Simulation summary

r2SCAN shifted to the HSE06 gap with spin–orbit coupling run on PoO2 (Fm-3m) finished: direct optical absorption coefficient α at λ = 589 nm = 0.00 per μm, ideal solar cell efficiency η (thickness L = 0.5 μm, direct absorption) = 0.2 %
r2SCAN run on Ge3 Ir4 Y2 Zr1 (P-4m2, No. 115) finished: ΔEf = -0.91 eV atom⁻¹
r2SCAN run on Ir3 P4 Rh1 Y2 (P-4m2, No. 115) finished: 11 component of the elastic stiffness tensor in Voigt notation = 249 GPa, 12 component of the elastic stiffness tensor in Voigt notation = 158 GPa, 13 component of the elastic stiffness tensor in Voigt notation = 161 GPa, 33 component of the elastic stiffness tensor in Voigt notation = 298 GPa, 44 component of the elastic stiffness tensor in Voigt notation = 75.2 GPa, 66 component of the elastic stiffness tensor in Voigt notation = 83.9 GPa
r2SCAN+rVV10 run on C₈H₆BCl₂N (P-1, No. 2) finished: mean Bader basin volume V_Bader of C = 11.0 Å3, mean Bader basin volume V_Bader of H = 6.5 Å3, mean Bader basin volume V_Bader of B = 2.9 Å3, mean Bader basin volume V_Bader of N = 11.9 Å3, mean Bader basin volume V_Bader of Cl = 30.7 Å3
HSE06 run on BaCoRhGe2 (I-4m2) finished: maximum absolute local magnetic moment on Co (atomic-sphere integration) = 1.65 Bohr magnetons
r2SCAN run on Bi3 Gd1 O16 V4 (C222, No. 21) finished: magnitude of the spin contribution to the gadolinium magnetic moment in the presence of SOC = 6.86 Bohr magnetons, net spin magnetic moment including spin–orbit interaction = 6.97 μB per formula unit
r2SCAN run on Hf3 N4 Sc1 (Pm-3m, No. 221) finished: free-carrier plasma frequency = 8.02 eV, RMS Fermi velocity = 10.7 ×10⁵ m/s, ρλ = 8.31 ×10⁻¹⁶ Ω m²
r2SCAN+rVV10 run on Cu3 Te4 W1 (P-43m, No. 215) finished: imaginary part of the interband dielectric function at 0.5 eV = 14, imaginary part of the interband dielectric function at 0.75 eV = 5.5, imaginary part of the interband dielectric function at 1 eV = 1.8, imaginary part of the interband dielectric function at 1.25 eV = 0.02, imaginary part of the interband dielectric function at 1.5 eV = 0.33, imaginary part of the interband dielectric function at 2 eV = 14
r2SCAN+rVV10 shifted to the HSE06 gap run on Br1 Cl2 Rh1 (C2/m, No. 12) finished: RI at 589 nm (along c) = 2.35, n(589 nm) for E ⊥ bc = 2.56, refractive index for 589 nm light polarised parallel to the b-axis = 2.64
r2SCAN run on Cs2 O12 Pa3 Re1 (R-3m, No. 166) finished: energy above the convex hull = 68 meV atom⁻¹, E_coh per atom = 6.48 eV atom⁻¹, D_calc = 6.38 g/cm3, E_form (SOC) = -3.046 eV atom⁻¹
r2SCAN+rVV10 run on Li2PbI4 (C2/m) finished: theoretical smallest direct band-gap energy Eg,dir = 2.78 eV, theoretical band-gap energy (incl. SOC) = 2.10 eV
r2SCAN+rVV10 run on In1 Se4 Sr2 (P-1, No. 2) finished: electron DOS effective mass = 2.2 m₀, 300 K effective density of conduction-band states NC = 8.1e+19 cm^-3, energy offset of the second conduction band from the first = 0.00 eV, effective mass of a hole (m*h) = 2.7 m₀, valence band DOS mass = 4.2 m₀, Nv at room temperature = 2.1e+20 cm^-3
r2SCAN run on Ti2Ta2Pt (I4/mmm) finished: bare conduction-electron plasma energy Ep = 5.10 eV, lowest of the three principal unscreened plasma energies = 3.45 eV, energy of the lowest-lying plasmon = 13.52 eV, LSPR quality factor −ε′/ε″ (λ = 633 nm) = 0.47, fraction of incident sunlight absorbed by an opaque specimen = 35 %, T_lum (film thickness 10 nm) = 22 %
r2SCAN run on Ca2 Rh5 Si4 (Fmmm, No. 69) finished: width of the photon-energy range with hyperbolic dispersion = 0.00 eV, interband ε2 averaged over 800–2500 nm = 24
r2SCAN+rVV10 run on Cl5 Cs1 Cu1 Y1 (C2/c, No. 15) finished: energy above the convex hull = 67 meV atom⁻¹, E_coh per atom = 4.06 eV atom⁻¹, D_calc = 3.23 g/cm3
r2SCAN+U+rVV10 run on Ni(UO2)2(PO4)2·12H2O (P-1) finished: electron DOS effective mass = 35 m₀, 300 K effective density of conduction-band states NC = 5.2e+21 cm^-3, CB1–CB2 separation within the CBM spin channel = 0.00 eV, E_CBM(opposite spin) − E_CBM = 0.00 eV, valence band DOS mass = 12 m₀, Nv at room temperature = 1.1e+21 cm^-3
r2SCAN+rVV10 run on C₁₄H₁₄N₄O₄Zn (Cc, No. 9) finished: hole effective mass at 11° from the normal to the bc plane = 8.4 m₀, hole effective mass at 11° from the c axis = 48 m₀
r2SCAN run on YMnAlS4 (Imma) finished: theoretical band gap = 0.74 eV
r2SCAN run on YZnGa (P63mc) finished: compression modulus = 81 GPa
r2SCAN run on Cu1 Sc1 Zn1 (Amm2, No. 38) finished: CIE 1976 lightness = 80, a* value = 0.00, CIE 1976 b* coordinate = 11, C* = 11
r2SCAN run on ordered Hf₀.₅Zr₁.₅CSb (P3m1, No. 156) finished: product of resistivity and electron mean free path along the least favourable axis = 20.7 ×10⁻¹⁶ Ω m²
r2SCAN run on La2 Ni1 Pd1 Sb2 (P-6m2, No. 187) finished: bare conduction-electron plasma energy Ep = 1.61 eV, lowest of the three principal unscreened plasma energies = 0.79 eV, energy of the lowest-lying plasmon = 12.53 eV, fraction of incident sunlight absorbed by an opaque specimen = 53 %, T_lum (film thickness 10 nm) = 33 %, width of the photon-energy range with hyperbolic dispersion = 0.03 eV
r2SCAN+U run on Ba2 F11 Rb1 V2 (I4/mmm, No. 139) finished: volume per atom = 17.0 A^3/atom
r2SCAN run on Li2 Mn3 Pu1 S6 (C2/m, No. 12) finished: energy above the convex hull = 3 meV atom⁻¹, E_coh per atom = 4.22 eV atom⁻¹, D_calc = 4.68 g/cm3, E_form (SOC) = -1.405 eV atom⁻¹